{"formula": "ordered KCl0.75Br0.25", "sg": "R-3m", "case": "(0001) biaxial strain, ε = +2%", "xc": "r2SCAN", "cell volume per atom [Å³/atom]": 32.9}